DFT results

## monoclinic Sr2Ca4P3At3 [C2/m]
PET-MAD-S 1.6+D3(BJ) (machine-learned potential) results
bulk modulus K: 30 GPa

## monoclinic Ge4Sn2S4TeSe [Cm]
GGA-PBEsol results
bulk modulus K: 47 GPa

## trigonal ZrTi2Te6 [P-31m]
rVV10 results
bulk modulus K: 33 GPa

## Hg5S3Se2 [R3m]
Stillinger-Weber (force field) results
bulk modulus K: 61 GPa

## In3AlSbAs3 [Pmm2]
PET-OMAD-S (machine-learned potential) results
bulk modulus K: 53 GPa

## SrIn5 [F-43m]
GGA-PBEsol results
bulk modulus K: 41 GPa

## trigonal Li2HfI6 [P-31m]
rVV10 results
bulk modulus K: 17 GPa

## CoCuAl [P4/nmm]
GGA-PBEsol results
bulk modulus K: 165 GPa

## Mg2PAt [I-42d]
GGA-PBEsol results
bulk modulus K: 32 GPa

## Al2ZrTi [P4mm]
PET-OMAD-S (machine-learned potential) results
bulk modulus K: 98 GPa

## rhombohedral Pt3Si2 [R-3m]
GGA-PBEsol results
bulk modulus K: 193 GPa

## tetragonal Mg5PdGa [P4/mmm]
PET-MAD-S 1.6 (machine-learned potential) results
bulk modulus K: 49 GPa

## rhombohedral Rb2BaSnI6 [R3]
HSE06 hybrid DFT results
bulk modulus K: 13 GPa

## cubic Sr3PbO4 [Pm-3m]
GGA-PBEsol results
bulk modulus K: 96 GPa

## trigonal SP2O6F2 [P-3]
rVV10 results
bulk modulus K: 32 GPa

## Al3N2As [Cm]
GGA-PBEsol results
bulk modulus K: 124 GPa